Simulation summary

At the DFT-HSE06 level, interstitial germanium (Ge$_{\mathrm{i}}$) in kyanite-type Al$_2$GeO$_5$ (remark: further charges may be stable) shows a (+4/+2) charge transition level above the VBM of 3.25 eV, a (+4/+2) charge transition level below the CBM of 2.79 eV, a (+2/0) charge transition level above the VBM of 4.56 eV and a (+2/0) charge transition level below the CBM of 1.48 eV.

At the DD-RSH-CAM level, lead on the bismuth site (Pb$_{\mathrm{Bi}}$) in Bi$_3$B$_5$O$_{12}$ (Pnma) (site 4c at 0.04 0.25 0.19) (remark: further charges may be stable) shows a (+1/−1) charge transition level above the VBM of 1.32 eV and a (+1/−1) charge transition level below the CBM of 4.59 eV.

According to r2SCAN+rVV10 with HSE06 band edges, aluminum on the germanium site (Al$_{\mathrm{Ge}}$) in Cu$_2$CdGeTe$_2$Se$_2$ (C2) has an acceptor ionization energy (0/−1) of 0.04 eV and a (0/−1) charge transition level below the CBM of 0.75 eV.

At the DFT-HSE06 level, lanthanum on the strontium site (La$_{\mathrm{Sr}}$) in Sr$_6$SnO$_8$ (Fm$\bar{3}$m) (remark: further charges may be stable) shows a (+1/0) charge transition level above the VBM of 3.93 eV and a donor ionization energy (+1/0) of 0.04 eV.

According to DFT-HSE06, antisite tin on the sodium sublattice (Sn$_{\mathrm{Na}}$) in K$_3$Na$_2$SnP$_3$ (Cmce) (site 8d at 0.24 0 0) has a (+3/+2) charge transition level above the VBM of 0.53 eV, a (+3/+2) charge transition level below the CBM of 1.30 eV, a (+2/+1) charge transition level above the VBM of 0.71 eV, a (+2/+1) charge transition level below the CBM of 1.12 eV, a (+1/0) charge transition level above the VBM of 1.75 eV and a donor ionization energy (+1/0) of 0.07 eV.

According to r2SCAN with HSE06 band edges, indium on the tin site (In$_{\mathrm{Sn}}$) in orthorhombic Ca$_2$Sn has an acceptor ionization energy (0/−1) of 0.09 eV and a (0/−1) charge transition level below the CBM of 0.31 eV.

At the DFT-r2SCAN level, Ga on Mg's site next to N on O's site in MgO (Fm-3m) (remark: Ga_Mg–N_O(+4) may not be converged) shows a (+4/+2) charge transition level above the VBM of -1.03 eV.

According to r2SCAN+rVV10 with HSE06 band edges, the selenium vacancy (V$_{\mathrm{Se}}$) in Ga$_4$SnSb$_2$Se (I$\bar{4}$2m) has a (0/−2) charge transition level above the VBM of 0.40 eV and a (0/−2) charge transition level below the CBM of 0.27 eV.

At the r2SCAN with HSE06 band edges level, antisite cadmium on the selenium sublattice (Cd$_{\mathrm{Se}}$) in CdBeSe$_2$ (Pna2$_1$) (site 4a at 0.05 0.6 0.66) shows a (+2/+1) charge transition level above the VBM of 1.58 eV, a (+2/+1) charge transition level below the CBM of 1.24 eV, a (+1/0) charge transition level above the VBM of 1.91 eV, a donor ionization energy (+1/0) of 0.90 eV, an acceptor ionization energy (0/−1) of 2.50 eV and a (0/−1) charge transition level below the CBM of 0.32 eV.

According to DD-RSH-CAM, fluorine on the tellurium site (F$_{\mathrm{Te}}$) in ordered ZnTe$_{0.5}$Se$_{0.5}$ (R3m) has a (+1/−1) charge transition level above the VBM of 1.57 eV and a (+1/−1) charge transition level below the CBM of 0.43 eV.

At the r2SCAN with HSE06 band edges level, the oxygen vacancy (V$_{\mathrm{O}}$) in AuOF (R$\bar{3}$) (remark: further charges may be stable) shows an acceptor ionization energy (0/−1) of 2.68 eV and a (0/−1) charge transition level below the CBM of 0.55 eV.

According to DFT-HSE06, the zinc vacancy (V$_{\mathrm{Zn}}$) in MgZn$_2$Se$_3$ (Cc) (site 4a at 0.0 0.25 0.5) (remark: further charges may be stable) has a (+2/0) charge transition level above the VBM of 0.58 eV, a (+2/0) charge transition level below the CBM of 2.20 eV, an acceptor ionization energy (0/−1) of 0.90 eV, a (0/−1) charge transition level below the CBM of 1.89 eV, a (−1/−2) charge transition level above the VBM of 1.02 eV and a (−1/−2) charge transition level below the CBM of 1.76 eV.